Simulation summary

* one-layer AlInSeTe2 sheet isostructural with α-In2Se3, atomic layers Te-Al-Se-In-Te counted from the bottom, the polar form is the one with its fourfold metal below, uniform polarization reversal at fixed lattice, at the transition state: r2SCAN+rVV10 (remark: not checked against measurements) shortest Al-Se distance (Al with 6 neighbors) 2.47 Å, longest Al-Se distance (Al with 6 neighbors) 3.27 Å, shortest Al-Te distance (Al with 6 neighbors) 2.72 Å, longest Al-Te distance (Al with 6 neighbors) 2.74 Å, In-Se distance (In with 4 neighbors) 2.52 Å, shortest In-Te distance (In with 4 neighbors) 2.79 Å